Simulation summary

BeAu2SiTe4 (I-4)
functional: r2SCAN+rVV10
mass density: 7.23 g/cm3
ΔE vs. competing phases: 83 meV/atom
atomization energy per atom: 3.39 eV/atom

SiSe (Cmc2₁)
functional: HSE06, on the structure from r2SCAN+rVV10
HSE06 electronic dielectric constant: 6.92

BaPd2As2 (I4/mmm)
functional: r2SCAN+rVV10
shear modulus of elasticity: 38 GPa
Young's modulus (Y): 100 GPa

spinel Mg₂GeO₄
functional: Boltzmann equation in r2SCAN
fraction of the phonon thermal conductivity carried by interband tunneling at room temperature (r2SCAN BTE): 2.01 %
κ_L anisotropy (max/min) at room temperature from the r²SCAN phonon BTE: 1.00
minimum over directions of the lattice thermal conductivity κ_l at room temperature from r2SCAN Boltzmann transport: 34.19 W/m·K
r2SCAN Boltzmann-equation mean phonon linewidth relative to frequency at room temperature: 0.76 %
directionally averaged lattice contribution to the thermal conductivity at room temperature (DFT, r2SCAN): 34.19 W/m·K

Hg₃CrO₆ (P-1)
functional: AMSET (on r2SCAN's bands)
electron mobility in the photodiode: 12.3 cm² V⁻¹ s⁻¹
photodiode hole mobility μ_h: 1.1 cm² V⁻¹ s⁻¹

Ca₄Te₃S (P4/mmm)
functional: DD-r2SCANH with spin-orbit coupling
computed band gap: 2.53 eV

DyYO₃ (C2)
functional: r²SCAN
ε_elec from r2SCAN: 3.78

Ag₂CdGeSe₄ (I-4), temperature: 600, bands: hse06, carriers: electrons, doping: 19
functional: r2SCAN's bands fitted to HSE06's (with spin-orbit coupling)
E_g used (HSE06+SOC): 1.12 eV